Computed values

At the DFT (r2SCAN) level, GaS2 (space group P-1) shows a theoretical Eg (direct) of 1.374 eV.